DFT results

r2SCAN with HSE06 band edges run on ScVO4 (Cmcm), Co on Sc's site (remark: further charges may be stable) finished: no-phonon line energy for electron trapping by the defect in charge state +1 = 3.23 eV, reorganisation energy λ for electron capture by a centre of charge +1 = 0.54 eV, avg. phonon energy (e⁻ capture at q = +1) = 97 meV, lower-bound Huang-Rhys factor for capture of an electron by the defect with charge +1 = 5.6, classical CC-diagram barrier to nonradiative electron trapping by a defect of charge +1 = 3.33 eV, peak emission energy Eem for electron capture at charge +1 (if radiative) = 2.69 eV
r2SCAN+rVV10 run on 1T-HfTe2 (P-3m1), neutral Hf vacancy, Hf-rich finished: formation energy without structural relaxation = 5.09 eV
r2SCAN with HSE06 band edges run on monoclinic NdB3O6 (C2/c, monoclinic), O interstitial (O_i) (remark: further charges may be stable) finished: full width at half maximum of the emission band at 300 K for electron capture at charge -1 = 0.95 eV
r2SCAN run on Sc3SnC (Pm-3m), dilute O solute on C's site finished: dissolution enthalpy under solute-saturated conditions = 0.23 eV, volume change of the host lattice = -5.6 Å³ per solute atom, strongest solute–vacancy binding energy among neighboring sites = 1.08 eV
r2SCAN+rVV10 with HSE06 band edges run on rhombohedral LaMg3Bi3 intermetallic (R-3, rhombohedral), substitutional Ce on the La site (CeLa), at the allowed chemical potentials that minimize its formation energy finished: ΔHf (EF = E_VBM + Eg/2) = -0.01 eV
r2SCAN with HSE06 band edges run on orthorhombic barium aluminum oxide (BaAl4O7) (Pnma, orthorhombic), O interstitial (O_i) (remark: further charges may be stable) finished: no-phonon line energy for electron trapping by the defect in charge state -1 = 3.30 eV, reorganisation energy λ for electron capture by a centre of charge -1 = 1.91 eV, peak emission energy Eem for electron capture at charge -1 (if radiative) = 1.39 eV, full width at half maximum of the emission band at 300 K for electron capture at charge -1 = 0.90 eV
r2SCAN run on sphalerite (ZnS), pair made of substitutional Na on the Zn site and a Zn monovacancy (NaZn–VZn) (remark: the host may rearrange around Na_Zn–v_Zn(0); Na_Zn–v_Zn can rearrange into a lower defect; the host may rearrange around v_Zn(+1)) finished: E_bind ((Na_Zn–V_Zn) (q = 0) from Na_Zn (q = -1) + V_Zn (q = +1), energy cost of separating the pair) = 1.16 eV
r2SCAN with HSE06 band edges run on tetragonal AgGaGeS4 (I-4, tetragonal), S monovacancy (VS), at the allowed chemical potentials that minimize its formation energy finished: ΔHf (EF = E_VBM + Eg/2) = 1.53 eV
HSE06 run on beta-Ga2O3 (C2/m), interstitial O next to interstitial O finished: metastable trap level Et − Ev (1−/2−) = 2.55 eV, metastable trap depth Ec − Et (1−/2−) = 1.63 eV
r2SCAN+rVV10 run on monoclinic platinum chromium sulfide (Pt2CrS6) (C2/m, monoclinic) finished: magnetization = 0.17 T, Fermi-level spin polarization = 35 %
r2SCAN run on tetragonal GdCu2Sn2 intermetallic (P4/nmm, tetragonal), (102) facet, Cu-terminated, with Gd beneath finished: E_surf = 0.91 J m-2
r2SCAN run on monoclinic HfO2 (P21/c), Ca on Hf's site next to interstitial F (remark: Ca_Hf–F_i(-1) can rearrange into a lower defect; the host may rearrange around Ca_Hf–F_i(-1); Ca_Hf–F_i can rearrange into a lower defect) finished: metastable trap level Et − Ev (1−/2−) = 1.34 eV
r2SCAN with HSE06 band edges run on PbAs2O6 (P-31m), Mo on As's site, in the growth that favours it most finished: ΔHf (EF = E_VBM + Eg/2) = 1.18 eV
r2SCAN with HSE06 band edges run on hexagonal ScAlCO (P63mc, hexagonal), substitutional Mg on the Sc site (MgSc), at the allowed chemical potentials that minimize its formation energy finished: ΔHf (EF = E_VBM + Eg/2) = 0.84 eV
r2SCAN+rVV10 run on Y4AsTe2Se (P2/m), (10-1) surface, ending in Y over TeSe finished: work function = 2.70 eV
r2SCAN+rVV10 with HSE06 band edges run on Ge2SiAs3 (C2/m), P on As's site, site 4i at 0.04 0 0.33, in the growth that favours it most finished: ΔHf (EF = E_VBM + Eg/2) = 0.11 eV
r2SCAN run on CdZn4S5 (P3m1), (10-10) surface, ending in Cd2Zn3S5 over Zn5S5, from the bulk band edges finished: E_vac − E_CBM = 3.87 eV
r2SCAN run on orthorhombic titanium iridium germanide (TiIrGe) (Pnma, orthorhombic), (101) facet, Ge-terminated, with Ti beneath finished: E_surf = 1.85 J m-2
r2SCAN run on monoclinic rubidium silver sulfide (RbAg3S2) (C2/m, monoclinic) finished: formation enthalpy = -0.49 eV per atom
r2SCAN with HSE06 band edges run on beta-B2O3 (Cmc21), F on O's site, site 4a at 0 0.25 0.93, in the growth that favours it most (remark: further charges may be stable) finished: defect formation energy ΔHD,q (q = +1, EF = EV) = -3.21 eV, defect formation energy ΔHD,q (q = -1, EF = EV) = 8.58 eV
r2SCAN with HSE06 band edges run on delafossite LaCuO2 (R-3m), interstitial H (remark: further charges may be stable) finished: E_ZPL (hole capture, initial charge 0) = 1.98 eV, Franck-Condon shift dFC for capture of a hole by a center of charge 0 = 1.03 eV, photoluminescence peak energy for radiative recombination of a valence-band hole with the defect in charge state 0 = 0.95 eV, emission FWHM at 300 K for hole capture in charge state 0 = 0.57 eV
HSE06 run on Lu2O3 (Ia-3), (110) surface, ending in O over LuO, from the bulk band edges finished: E_vac − E_CBM = 0.75 eV [measured: Lu2O3 (Ia-3): electron affinity 2 eV]
HSE06 run on monoclinic strontium magnesium hydride (Sr6Mg7H26) (C2/m, monoclinic), (51-2) facet, terminated by a half layer of H, with H, H, a half layer of H and 2 H beneath, from the bulk band edges finished: valence band maximum below the vacuum level = 5.64 eV
r2SCAN with HSE06 band edges run on monoclinic Y2OS2 (P21/c, monoclinic), substitutional Cr on the Y site (CrY), on the 4e position, fractional coordinates 0.36, 0.55, 0.25 (remark: further charges may be stable) finished: full width at half maximum of the emission band at 300 K for electron capture at charge 0 = 0.51 eV
HSE06 run on Bi6HfO8(PO4)2 (C2), interstitial H finished: trap level Et − Ev (1+/1−) = 3.64 eV, trap depth Ec − Et (1+/1−) = 0.47 eV
r2SCAN+rVV10 run on tetragonal yttrium zirconium antimonide (YZrSb) (I4/mmm, tetragonal), (110) facet, terminated by a half layer of Zr, with YSb beneath finished: outward relaxation of surface Zr atoms relative to the slab center = -0.21 angstrom
r2SCAN with HSE06 band edges run on tetragonal K3(SeO4)F (I4/mcm, tetragonal), substitutional Cl on the O site (ClO) finished: E_ZPL (hole capture, initial charge -1) = 3.41 eV, Franck-Condon shift dFC for capture of a hole by a center of charge -1 = 1.37 eV, average phonon energy for hole capture in charge state -1 = 39 meV, lower-bound estimate of the Huang–Rhys parameter S for hole trapping in charge state -1 = 34.8, classical barrier for nonradiative hole capture in charge state -1 = 0.76 eV, photoluminescence peak energy for radiative recombination of a valence-band hole with the defect in charge state -1 = 2.04 eV
r2SCAN run on modified-fluorite RuO2 (100) surface, O-terminated, with Ru beneath finished: on-site magnetic moment μ of the outermost Ru atoms = 0.68 Bohr magnetons
r2SCAN run on monoclinic potassium sodium thallium oxide (K2NaTlO3) (P21/c, monoclinic), (010) facet, K-terminated, with K and NaTlO beneath finished: outward relaxation of surface K atoms relative to the slab center = -0.27 angstrom
r2SCAN with HSE06 band edges run on GaF3 (R-3c), Zn on Ga's site (remark: further charges may be stable) finished: trap level Et − Ev (0/1−) = 3.69 eV, trap depth Ec − Et (0/1−) = 4.05 eV
DD-RSH-CAM run on orthorhombic zirconium oxide (ZrO2) (Pca21, orthorhombic), substitutional Mo on the Zr site (MoZr) (remark: further charges may be stable) finished: trap level Et − Ev (2+/1+) = 2.75 eV, trap depth Ec − Et (2+/1+) = 3.69 eV, trap level Et − Ev (1+/0) = 2.92 eV, trap depth Ec − Et (1+/0) = 3.53 eV, trap level Et − Ev (0/1−) = 4.18 eV, trap depth Ec − Et (0/1−) = 2.26 eV
r2SCAN+rVV10 with HSE06 band edges run on tetragonal cesium dysprosium sulfide (CsDyS4) (P4/nbm, tetragonal), substitutional Se on the S site (SeS), at the allowed chemical potentials that minimize its formation energy (remark: further charges may be stable) finished: ΔHf (EF = E_VBM + Eg/2) = 0.18 eV